Simulation summary

## In11Sr3 (Immm), r2SCAN-optimized geometry with lattice parameters a < b < c
DFT (PBEsol) results
mean Fermi velocity vF: 7.58 ×10⁵ m/s

## CuBaSb (P63/mmc), relaxed using the r2SCAN functional
DFT (PBEsol) results
remark: without dispersion, so weakly bound layers or chains may lie too far apart; it has a gap, or nearly one, in some functional, so may be no metal
mean Fermi velocity vF: 4.17 ×10⁵ m/s

## Ag4Sc (I4/m), relaxed using the r2SCAN functional
HSE06 hybrid DFT results
mean Fermi velocity vF: 7.63 ×10⁵ m/s

## Mg2Rh5GeB2 (P4/mbm), r2SCAN structure
DFT (PBEsol) results
mean Fermi velocity vF: 4.63 ×10⁵ m/s

## LaCo2B2 (I4/mmm), r2SCAN structure
r2SCAN meta-GGA results
mean Fermi velocity vF: 4.39 ×10⁵ m/s

## Chevrel-phase lanthanum molybdenum sulfide, relaxed using the r2SCAN functional
HSE06 hybrid DFT results
mean Fermi velocity vF: 1.90 ×10⁵ m/s

## ordered Mg0.75Hg0.25 (P63/mmc), relaxed using the r2SCAN functional
r2SCAN meta-GGA results
mean Fermi velocity vF: 8.78 ×10⁵ m/s

## InSr (Fdd2), after r2SCAN structural relaxation, unit cell with c < a < b
LAK results
remark: its Fermi surface is small, so slight doping could change this greatly
mean Fermi velocity vF: 2.73 ×10⁵ m/s

## LaRhGe3 (I4mm), r2SCAN structure
r2SCAN meta-GGA results
mean Fermi velocity vF: 6.51 ×10⁵ m/s

## SnPdCa (Pnma), structure optimized with r2SCAN, axes chosen so that c > a > b
HSE06 hybrid DFT results
mean Fermi velocity vF: 7.38 ×10⁵ m/s

## Y2CH2 (P-3m1), relaxed using the r2SCAN functional
DFT (PBEsol) results
mean Fermi velocity vF: 4.52 ×10⁵ m/s

## Ta3Li2N5 (C2/m), r2SCAN-optimized geometry with lattice parameters b < c < a
HSE06 hybrid DFT results
mean Fermi velocity vF: 7.46 ×10⁵ m/s

## NiMoP (P-62m), relaxed using the r2SCAN functional
r2SCAN meta-GGA results
mean Fermi velocity vF: 2.39 ×10⁵ m/s

## AlPdCa (Pbcm), after r2SCAN structural relaxation, unit cell with c < a < b
LAK results
mean Fermi velocity vF: 6.22 ×10⁵ m/s

## Rh3LaB2 (P6/mmm), relaxed using the r2SCAN functional
HSE06 hybrid DFT results
mean Fermi velocity vF: 6.61 ×10⁵ m/s

## CoMo3B3 (Cmcm), r2SCAN-optimized geometry with lattice parameters a < b < c
HSE06 hybrid DFT results
mean Fermi velocity vF: 3.92 ×10⁵ m/s

## inverse perovskite AlSc3C, relaxed using the r2SCAN functional
DFT (PBEsol) results
remark: its Fermi surface is small, so slight doping could change this greatly
mean Fermi velocity vF: 1.92 ×10⁵ m/s

## LuB2C2 (P4/mbm), r2SCAN structure
HSE06 hybrid DFT results
mean Fermi velocity vF: 9.85 ×10⁵ m/s

## SrNi3Ge2 (P63/mmc), r2SCAN structure
r2SCAN+SOC results
mean Fermi velocity vF: 6.29 ×10⁵ m/s

## Pt3La7 (P63mc), relaxed using the r2SCAN functional
HSE06 hybrid DFT results
mean Fermi velocity vF: 2.49 ×10⁵ m/s

## LaPdGa6 (P4/mmm), r2SCAN structure
HSE06 hybrid DFT results
mean Fermi velocity vF: 9.30 ×10⁵ m/s

## NiAs-type niobium monosulfide, relaxed using the r2SCAN functional
LAK results
remark: the lattice has imaginary phonons at 295 K in one or more functionals
mean Fermi velocity vF: 6.72 ×10⁵ m/s

## ScPt2Sn (Fm-3m), r2SCAN structure
LAK results
remark: the lattice has imaginary phonons at 295 K in one or more functionals
mean Fermi velocity vF: 7.42 ×10⁵ m/s

## hexagonal rhodium monoboride, relaxed using the r2SCAN functional
r2SCAN+SOC results
mean Fermi velocity vF: 8.64 ×10⁵ m/s

## Tl2Ba (P63/mmc), relaxed using the r2SCAN functional
r2SCAN meta-GGA results
mean Fermi velocity vF: 6.87 ×10⁵ m/s

## Rh3La2Si5 (Ibam), after r2SCAN structural relaxation, unit cell with c < a < b
HSE06 hybrid DFT results
mean Fermi velocity vF: 4.22 ×10⁵ m/s

## Al3Y5C4 (P4/mbm), relaxed using the r2SCAN functional
DFT (PBEsol) results
mean Fermi velocity vF: 2.99 ×10⁵ m/s

## LuPt2Si (Pnma), r2SCAN structure, axes c < b < a
LAK results
mean Fermi velocity vF: 4.65 ×10⁵ m/s

## In4Rh2Zr5 (Pbam), after r2SCAN structural relaxation, unit cell with c < a < b
r2SCAN+SOC results
mean Fermi velocity vF: 4.62 ×10⁵ m/s

## GaPd2 (Pnma), structure optimized with r2SCAN, axes chosen so that c > a > b
r2SCAN+SOC results
mean Fermi velocity vF: 6.06 ×10⁵ m/s

## Li2CuAs (P63/mmc), r2SCAN structure
r2SCAN meta-GGA results
mean Fermi velocity vF: 5.79 ×10⁵ m/s

## Na (Im-3m), r2SCAN structure
r2SCAN meta-GGA results
mean Fermi velocity vF: 10.9 ×10⁵ m/s